Calculated properties

crystal  case  theory  remark  result
amorphous SiO$_{2}$ with 4.1 OH/nm²  reaction O-H* + RuCp2 → O-Ru(C5H5)* + CpH (RuCp2 = bis(cyclopentadienyl)ruthenium) at a full inhibitor layer of butylphosphonic acid (bound by BuPO3H2 + OH* → PC4H10O3* + H2O; 3.4 per nm²), less one molecule per cell,, supercell area of 1.45 nm²  r²SCAN+rVV10  an unconfirmed saddle; one patch of a glass that a learned potential made; the slab has a lower form  H–C distance between the reacting atoms in the transition state 1.14 Å; Ru–O distance between the reacting atoms in the transition state 2.98 Å; O–H distance between the reacting atoms in the transition state 1.65 Å; shortest of the 5 reacting Ru–C distances at the transition state 2.18 Å; transition-state Ru···C separation, maximum of 5 reacting pairs 2.42 Å
fluorine-modified In$_{2}$O$_{3}$(111) (bixbyite, bare starting surface, 1.7 substitutions/nm², each replacing one O with 2 F)  removal of one surface atom as InF3(g), cell area 1.78 nm²  HSE06//r²SCAN+rVV10  not checked against measurements; an upper bound  E$_{rem}$, lowest value among the sites found, any ligands sourced from the surface 6.20 eV
free-standing (100)-cut slab of CaF₂-type CeO$_{2}$ (Fm-3m) containing 2 cation planes  no adsorbates  r²SCAN+rVV10  not checked against measurements; it may have no barrier to the lower form; only metastable  average bond length of 2-fold coordinated O at the surface with the lower vacuum level 2.16 Å; ⟨q$_{Bader}$⟩ of O bound to 2 cations at the lower-E$_{vac}$ surface -1.12 e; average bond length of 4-fold coordinated O at the surface with the lower vacuum level 2.37 Å; ⟨q$_{Bader}$⟩ of O bound to 4 cations at the lower-E$_{vac}$ surface -1.20 e
Σ5 (210)[001] symmetric tilt grain boundary in fcc Cu  pulled along its normal at 0 K with the lateral lattice held, 30-site bicrystal 3.6 Å across at its narrowest with boundaries 12 Å apart, 520 eV cutoff, strain counted from the clean bicrystal's length  r2SCAN  -  distance between the Cu-Cu neighbours that the load stretches most (at 0% strain) 2.66 Å; radius of the largest cavity at a strain of 0%, from its centre to the nearest nucleus 2.0 Å
gaseous ReO(NMe2)  name: (dimethylamido)oxorhenium  ωB97M-V//ωB97X-D3(BJ)  -  contribution of rhenium 5d atomic orbitals to the molecular orbital holding the excess electron in the relaxed anion 95 %; root-mean-square (RMS) radius of the orbital occupied by the extra electron in the geometry-optimized anion 1.3 Å
low-density a-InGaZnO$_{4}$ (ρ = 5.53 g/cm³)  24 In atoms, quenched structure 8, no defects  LAK on r²SCAN geometries  such values missed their lab check, which had only other elements; a learned potential made the glass  average absolute nuclear quadrupole coupling constant C_Q of ¹¹⁵In across all sites 206 MHz; average absolute ¹¹⁵In NQCC (C_Q) across the 13 sites bonded to 5 O atoms 227 MHz; average absolute ¹¹⁵In NQCC (C_Q) across the 10 sites bonded to 6 O atoms 186 MHz
amorphous In-Ga-Zn oxide (In:Ga:Zn = 5:1:6)  O atom (bonded to 2 In, 1 Ga and 1 Zn; 3.62 Å from the defect) at interstitial H (charge +1; as a hydroxyl; nearest metals Zn at 2.5 Å, Zn at 2.6 Å, In at 2.6 Å, In at 2.6 Å and In at 2.8 Å)  r2SCAN  not checked against measurements; a learned potential made the glass; without the cell's charged background, about 0.2 eV higher per unit of positive charge; with the core hole its sign may differ  O 1s XPS binding energy shift (initial-state approximation) referenced to the mean of all O sites in the defect-free film 0.99 eV; initial-state O 1s core-level binding energy shift relative to the same atom in the defect-free structure -0.02 eV
cyclo[CH$_{2}$CH$_{2}$CH$_{2}$CHCH]* on Ni-terminated δ-Ni$_{2}$Si(100) (b < a < c setting)  -  RPBE//rev-vdW-DF2  the same calculation in rev-vdW-DF2 missed its lab check on binding energies  free energy of adsorption with harmonic vibrational contributions at 200 °C and 10 Pa 0.79 eV; free energy of adsorption with harmonic vibrational contributions at 300 °C and 10 Pa 1.06 eV; free energy of adsorption with harmonic vibrational contributions at 400 °C and 10 Pa 1.33 eV
vapor-phase RuCl2(CO)2 splitting into neutral RuCl2(CO) and CO fragments  -  r²SCAN-D4//ωB97X-D3(BJ)  not checked against measurements  BDE(0 K) 1.89 eV
the gas-phase ion-pair formation e⁻ + ZnEt(OEt) → ZnEt⁺ + OEt⁻ + e⁻  -  ωB97M-V//ωB97X-D3(BJ)  not checked against measurements  minimum energy thermochemically required for the reaction at 0 K 9.05 eV
bare Si(100), with buckled dimers (p(2×2))  C atom (bonded to O and Co; one of 2 alike) of intact adsorbed CoCp(CO)2, coverage 0.85 per nm²  PBEsol ΔSCF on r²SCAN+rVV10 geometries  not checked against measurements; partly dissociated, with a bond stretched by over 18%; less sure, as electrons probably drifted into a level that the hole pulls down  core-level C 1s binding-energy shift (relative to C bonded to O and Co in gaseous CoCp(CO)2) -0.66 eV
Zn (single atom) / free-standing 1L h-BN with divacancy  -  rev-vdW-DF2 on r²SCAN+rVV10 geometries  the same calculation in r2SCAN+rVV10 missed its lab check  E$_{ads}$ at the most favorable site, referenced to the isolated atom, positive for binding 4.88 eV; energy change from an adatom on the pristine sheet to the most stable site -4.76 eV